DFT results

- As4 Ge1 Mg1 Si1 Zn1 (I-4, no. 82): r2SCAN meta-GGA elastic modulus C44 49.22 GPa, highest Gamma-point phonon wavenumber of the calculated cell 378.7 cm^-1, mixing energy relative to Zn2GeSiAs4 and Mg2GeSiAs4 in the I-4 structure 14.92 meV per atom, VRH Poisson's ratio 0.270, longitudinal acoustic velocity (polycrystalline average) 5.145 km s⁻¹, S-wave velocity of the polycrystalline material 2.886 km s⁻¹